crystal; system; method; remark; Arrhenius activation energy of the reaction from the adsorbed state at 250 °C [eV]; log10[k(250 °C)/s⁻¹] for the adsorbed precursor state reacting; lg(k_rev/s⁻¹), T = 250 °C; log10 of the reactive sticking probability at 250 °C
clean (100) surface of copper; "reaction Hf(NMe2)4 → C8H23HfN4* + H* (by C-H scission; Hf(NMe2)4 = tetrakis(dimethylamido)hafnium) at a full inhibitor layer of aniline (bound by aniline → C6H6N* + ½ H2; 3.9 per nm²), surface cell area 1.01 nm², p = 10 Pa"; transition-state theory on optB88-vdW//r2SCAN+rVV10; "not checked against measurements; with estimated vibrations"; 1.80; -7.4; 5.3; -17.7